Simulation summary

The complex formed by a niobium-on-zirconium substitution and the oxygen vacancy in monoclinic zirconia (P2_1/c) (charge -2, spin 1/2, on the O site with 4 Zr at a mean 2.21 Å, about C1 symmetry, nucleus: Zr with 6 O at 2.11 to 2.24 Å, 3.12 Å from the atom with the most spin) was studied in DD-PBE0 on HSE06 geometries (remark: not checked against measurements), where its quadrupolar coupling constant of ⁹¹Zr equals -43.5 MHz.
The complex formed by a magnesium-on-hafnium substitution and a tantalum-on-hafnium substitution in ordered Hf0.5Zr0.5O2 (Pc) (polar orthorhombic phase, Hf and Zr in alternate (001) planes, charge 0, spin 1/2, about C1 symmetry, nucleus: Zr with 7 O at 2.02 to 2.28 Å, 2.28 Å from the atom with the most spin) was studied in r²SCAN on HSE06 geometries, where its quadrupolar coupling constant of ⁹¹Zr equals -33.3 MHz and its net unpaired spin inside the atomic Voronoi polyhedron equals -0.011 electrons.